{"compound": "aqueous cleavage of the Si-O bond of Si-OH at a corner of the cube Si8O12, whose other corners bear H (a cluster model of SiO2) by F⁻", "system": "3 extra explicit H2O, [etchant] = 1 M, associative pathway", "method": "ωB97M-V/C-PCM//B3LYP-D4", "remark": "this method missed its lab check", "Δ‡G at 25 °C (greatest increase from the reactants or any preceding local minimum) [kJ mol⁻¹]": 109.1, "log10 of the per-bond transition state theory rate in s⁻¹ at 25 °C in 1 M etchant": -6.3}
{"compound": "the aqueous oxidation of the Ge-Ge bond of Ge(OH)2-Ge on an edge of a ten-atom cage cut from germanium and capped with H, as on a (100) face (a cluster model of germanium) by peracetic acid", "system": "3 further explicit waters, etchant at 1 mol/L, multistep oxidation", "method": "r²SCAN-D4/SMD//B3LYP-D4", "remark": "this method missed its lab check; B3LYP-D4 and ωB97M-V disagree, so the saddle may be misplaced; ωB97M-V's barriers for Ge and SiGe are far above those from measured etch rates", "Δ‡G at 25 °C (greatest increase from the reactants or any preceding local minimum) [kJ mol⁻¹]": 59.0, "log10 of the per-bond transition state theory rate in s⁻¹ at 25 °C in 1 M etchant": 2.4}
{"compound": "Sn-O bond breaking by H2O2(aq), without O-O scission, in SnO modeled as a Sn(OH)-OSnOH cluster", "system": "3 further explicit waters, etchant at 1 mol/L, a second alternative to the lowest path found, a path on which the metal first binds the new group", "method": "LC-ωPBE-D3(BJ)/SMD//B3LYP-D4", "remark": "this method missed its lab check; the metal has fewer neighbors than in many solids, so may react far more easily than its film; the metal may hold too few waters; ωB97M-V's barriers on metals are below measured ones; forms with a further bridge, which can be much lower, were left out", "Δ‡G at 25 °C (greatest increase from the reactants or any preceding local minimum) [kJ mol⁻¹]": 47.4}
{"compound": "Si–Ge bond cleavage in SiH2(GeH3)-GeH3 (a cluster model of SiGe) by OH⁻ in aqueous solution", "system": "etchant 1 mol dm⁻³, 1 additional explicit solvent water, associative mechanism", "method": "r²SCAN-D4/SMD//B3LYP-D4", "remark": "this method missed its lab check; with so few waters the barrier may be far off; ωB97M-V's barriers for Ge and SiGe are far above those from measured etch rates", "Δ‡G at 25 °C (greatest increase from the reactants or any preceding local minimum) [kJ mol⁻¹]": 37.9, "log10 of the per-bond transition state theory rate in s⁻¹ at 25 °C in 1 M etchant": 6.2}
{"compound": "the aqueous oxidation of the Si-Ge bond of SiH3-GeH3 (a cluster model of SiGe) by H2SO5", "system": "3 further explicit waters, etchant at 1 mol/L, its parts already together, one-step oxidation", "method": "ωB97M-V/C-PCM//B3LYP-D4", "remark": "this method missed its lab check; ωB97M-V's barriers for Ge and SiGe are far above those from measured etch rates", "Δ‡G at 25 °C (greatest increase from the reactants or any preceding local minimum) [kJ mol⁻¹]": 153.5, "log10(k_Eyring/s⁻¹) per bond at 25 °C with 1 mol/L pre-associated etchant": -14.1}
{"compound": "Si–O bond cleavage in Si(OH)3-OSi(OH)3 (a cluster model of SiO2) by H3PO4 in aqueous solution", "system": "6 extra explicit H2O, [etchant] = 1 M, associative pathway", "method": "ωB97M-V/C-PCM//B3LYP-D4", "remark": "this method missed its lab check", "Δ‡G at 25 °C (greatest increase from the reactants or any preceding local minimum) [kJ mol⁻¹]": 72.7, "log10 of the per-bond transition state theory rate in s⁻¹ at 25 °C in 1 M etchant": 0.1}
{"compound": "reaction in which H2O2 in water oxidizes the germanium–silicon bond of the SiGe model cluster Ge(SiH3)2(OH)-SiH3", "system": "stepwise oxidative pathway, 1 M etchant, 3 added explicit waters", "method": "ωB97M-V/C-PCM//B3LYP-D4", "remark": "this method missed its lab check; ωB97M-V's barriers for Ge and SiGe are far above those from measured etch rates", "Δ‡G at 25 °C (greatest increase from the reactants or any preceding local minimum) [kJ mol⁻¹]": 85.2, "log10 of the per-bond transition state theory rate in s⁻¹ at 25 °C in 1 M etchant": -2.1}
{"compound": "In–N bond cleavage in InCl2(H2O)-NHIn(OH)2(H2O) (a cluster model of InN) by HF2⁻ in aqueous solution", "system": "with 3 more explicit water molecules and 1 mol dm⁻³ etchant, entering group attaches to the metal first, not the most favourable route found", "method": "PBE0-D3(BJ)/SMD//B3LYP-D4", "remark": "this method missed its lab check; the metal has fewer neighbors than in many solids, so may react far more easily than its film; the metal may hold too few waters; ωB97M-V's barriers on metals are below measured ones; forms with a further bridge, which can be much lower, were left out", "Δ‡G at 25 °C (greatest increase from the reactants or any preceding local minimum) [kJ mol⁻¹]": 69.0}
{"compound": "the aqueous cleavage of the Ti-N bond of TiF3-NH2 (a cluster model of the oxidised surface of a nitride of Ti) by HF", "system": "3 further explicit waters, etchant at 1 mol/L, a path on which the metal first binds the new group", "method": "ωB97M-V/SMD//B3LYP-D4", "remark": "this method missed its lab check; the metal has fewer neighbors than in many solids, so may react far more easily than its film; the metal may hold too few waters; ωB97M-V's barriers on metals are below measured ones", "Δ‡G at 25 °C (greatest increase from the reactants or any preceding local minimum) [kJ mol⁻¹]": 63.7, "log10 of the per-bond transition state theory rate in s⁻¹ at 25 °C in 1 M etchant": 1.6}
{"compound": "In–N bond cleavage in In(OH)F(H2O)-NHIn(OH)2(H2O) (a cluster model of InN) by HF in aqueous solution", "system": "1 M etchant, 3 more waters treated explicitly, bond from the metal to the incoming group forms first", "method": "LC-ωPBE-D3(BJ)/SMD//B3LYP-D4", "remark": "this method missed its lab check; the metal has fewer neighbors than in many solids, so may react far more easily than its film; the metal may hold too few waters; ωB97M-V's barriers on metals are below measured ones; forms with a further bridge, which can be much lower, were left out", "Δ‡G at 25 °C (greatest increase from the reactants or any preceding local minimum) [kJ mol⁻¹]": 68.9, "log10 of the per-bond transition state theory rate in s⁻¹ at 25 °C in 1 M etchant": 0.7}
{"compound": "silicon nitride wet-etch step in which water, aided by H3PO4, cleaves the Si-N bond of the model cluster Si(OH)3-NHSi(NH2)3 in aqueous solution", "system": "3 additional explicit waters, etchant concentration 1 mol/L, associative mechanism, alternative to the lowest-energy path located", "method": "PBE0-D3(BJ)/SMD//B3LYP-D4", "remark": "this method missed its lab check; ωB97M-V's Si-N barriers are far below those from measured etch rates", "Δ‡G at 25 °C (greatest increase from the reactants or any preceding local minimum) [kJ mol⁻¹]": 77.3}
{"compound": "Si–N bond cleavage in SiF3-NHSi(CH3)3 (a cluster model of SiCN) by HF2⁻ in aqueous solution", "system": "3 extra explicit H2O, [etchant] = 1 M, associative pathway", "method": "r²SCAN-D4/SMD//B3LYP-D4", "remark": "this method missed its lab check; ωB97M-V's Si-N barriers are far below those from measured etch rates", "Δ‡G at 25 °C (greatest increase from the reactants or any preceding local minimum) [kJ mol⁻¹]": 33.1, "log10 of the per-bond transition state theory rate in s⁻¹ at 25 °C in 1 M etchant": 7.0}
{"compound": "Sn–N bond scission in SnF3-NHSn(OH)3 (oxidized Sn nitride surface cluster) by aqueous H2O2 with retention of the O–O bond", "system": "1 M etchant, 3 more waters treated explicitly, bond from the metal to the incoming group forms first", "method": "r²SCAN-D4/SMD//B3LYP-D4", "remark": "this method missed its lab check; the metal has fewer neighbors than in many solids, so may react far more easily than its film; the metal may hold too few waters; ωB97M-V's barriers on metals are below measured ones; forms with a further bridge, which can be much lower, were left out", "Δ‡G at 25 °C (greatest increase from the reactants or any preceding local minimum) [kJ mol⁻¹]": 82.6, "log10 of the per-bond transition state theory rate in s⁻¹ at 25 °C in 1 M etchant": -1.7}
{"compound": "V-O bond breaking by H2O2(aq), without O-O scission, in V2O5 modeled as a VO(OH)2-OVO(OH)2 cluster", "system": "1 M etchant, 3 more waters treated explicitly, bond from the metal to the incoming group forms first", "method": "PBE0-D3(BJ)/SMD//B3LYP-D4", "remark": "this method missed its lab check; the metal has fewer neighbors than in many solids, so may react far more easily than its film; the metal may hold too few waters; ωB97M-V's barriers on metals are below measured ones; forms with a further bridge, which can be much lower, were left out", "Δ‡G at 25 °C (greatest increase from the reactants or any preceding local minimum) [kJ mol⁻¹]": 54.8, "log10 of the per-bond transition state theory rate in s⁻¹ at 25 °C in 1 M etchant": 3.2}
{"compound": "the aqueous cleavage of the Si-O bond of SiF3-OTi(OH)3 (a cluster model of a silicate of Ti) by HF with H3O⁺", "system": "3 further explicit waters, etchant at 1 mol/L, its parts already together, an alternative to the lowest path found, associative path", "method": "ωB97M-V/SMD//B3LYP-D4", "remark": "this method missed its lab check; the metal has fewer neighbors than in many solids, so may react far more easily than its film; the metal may hold too few waters; forms with a further bridge, which can be much lower, were left out", "Δ‡G at 25 °C (greatest increase from the reactants or any preceding local minimum) [kJ mol⁻¹]": 32.7}
{"compound": "aqueous cleavage of the Si-P bond of SiF3-PH2 (a cluster model of phosphorus-doped silicon) by F⁻", "system": "3 extra explicit H2O, [etchant] = 1 M, associative pathway", "method": "ωB97M-V/C-PCM//B3LYP-D4", "remark": "this method missed its lab check", "Δ‡G at 25 °C (greatest increase from the reactants or any preceding local minimum) [kJ mol⁻¹]": 60.0, "log10 of the per-bond transition state theory rate in s⁻¹ at 25 °C in 1 M etchant": 2.3}
{"compound": "aqueous oxidation of the Si(OH)F-Si back bond at an edge site of an H-capped Si10 cluster modelling silicon (100), by H2O2 with HCl", "system": "3 extra explicit H2O, preassociated etchant at 1 mol/L, multistep oxidation", "method": "PBE0-D3(BJ)/SMD//B3LYP-D4", "remark": "this method missed its lab check", "Δ‡G at 25 °C (greatest increase from the reactants or any preceding local minimum) [kJ mol⁻¹]": 64.9, "log10(k_Eyring/s⁻¹) per bond at 25 °C with 1 mol/L pre-associated etchant": 1.4}
{"compound": "the aqueous cleavage of the Ge-O bond of Ge(OGeH3)2(OH)-OGeH3 (a cluster model of GeO2) by F⁻", "system": "3 further explicit waters, etchant at 1 mol/L, associative path", "method": "ωB97M-V/SMD//B3LYP-D4", "remark": "this method missed its lab check", "Δ‡G at 25 °C (greatest increase from the reactants or any preceding local minimum) [kJ mol⁻¹]": 72.4, "log10 of the per-bond transition state theory rate in s⁻¹ at 25 °C in 1 M etchant": 0.1, "base-10 logarithm of the second-order rate constant per bond in L/(mol·s) from the Eyring equation at 25 °C and infinite dilution": 0.1}
{"compound": "aqueous silicon–hydrogen bond oxidation in the Si(SiH3)3–H cluster model of Si with HO2⁻ as the oxidant", "system": "stepwise oxidative pathway, 1 M etchant, 4 added explicit waters", "method": "r²SCAN-D4/SMD//B3LYP-D4", "remark": "this method missed its lab check", "Δ‡G at 25 °C (greatest increase from the reactants or any preceding local minimum) [kJ mol⁻¹]": 51.6, "log10 of the per-bond transition state theory rate in s⁻¹ at 25 °C in 1 M etchant": 3.8}
{"compound": "aqueous cleavage of the Si-H bond of Si(OH)-H on an edge of a ten-atom cage cut from silicon and capped with H, as on a (100) face (a cluster model of silicon) by HF2⁻ with NH4⁺", "system": "direct mechanism with no adduct intermediate, 3 additional explicit waters, preformed etchant complex at 1 mol/L", "method": "PBE0-D3(BJ)/SMD//B3LYP-D4", "remark": "this method missed its lab check", "Δ‡G at 25 °C (greatest increase from the reactants or any preceding local minimum) [kJ mol⁻¹]": 88.9, "log10(k_Eyring/s⁻¹) per bond at 25 °C with 1 mol/L pre-associated etchant": -2.8}
{"compound": "Si–Si bond oxidation by H2O2 in the presence of HCl in water (SiH2(OH)-SiH3 cluster model of Si)", "system": "3 extra explicit H2O, preassociated etchant at 1 mol/L, multistep oxidation", "method": "r²SCAN-D4/SMD//B3LYP-D4", "remark": "this method missed its lab check", "Δ‡G at 25 °C (greatest increase from the reactants or any preceding local minimum) [kJ mol⁻¹]": 49.8, "log10(k_Eyring/s⁻¹) per bond at 25 °C with 1 mol/L pre-associated etchant": 4.1}
{"compound": "Ge–Si bond scission in GeH3-SiH3, a molecular model of SiGe, via acidic hydrolysis with H3O⁺ in water", "system": "cluster + 3 explicit waters, 1 mol dm⁻³ etchant, competing non-lowest path, dissociative", "method": "DLPNO-CCSD(T)/CBS//B3LYP-D4 plus ωB97M-V/SMD solvation", "remark": "this method missed its lab check; rough, as a constrained structure stands in for a saddle; ωB97M-V's barriers for Ge and SiGe are far above those from measured etch rates", "Δ‡G at 25 °C (greatest increase from the reactants or any preceding local minimum) [kJ mol⁻¹]": 213.2}
{"compound": "the aqueous cleavage of the Si-Si bond of SiF3-SiH2F (a cluster model of silicon) by HF", "system": "3 further explicit waters, etchant at 1 mol/L, associative path", "method": "ωB97M-V/SMD//B3LYP-D4", "remark": "this method missed its lab check", "Gibbs free energy barrier at 25 °C (largest rise from the reactants or any preceding minimum, including off-path minima) [kJ mol⁻¹]": 100.2, "log10 of the per-bond transition state theory rate in s⁻¹ at 25 °C in 1 M etchant": -4.8, "base-10 logarithm of the second-order rate constant per bond in L/(mol·s) from the Eyring equation at 25 °C and infinite dilution": -3.0}
{"compound": "aqueous cleavage of the Si-H bond of Si-H at a corner of a ten-atom cage cut from silicon and capped with H, as on a (111) face (a cluster model of silicon) by water (helped by H3PO4)", "system": "3 additional explicit water molecules, 1 M etchant, direct pathway without an adduct, not the lowest path found", "method": "ωB97M-V/C-PCM//B3LYP-D4", "remark": "this method missed its lab check", "Δ‡G at 25 °C (greatest increase from the reactants or any preceding local minimum) [kJ mol⁻¹]": 168.9}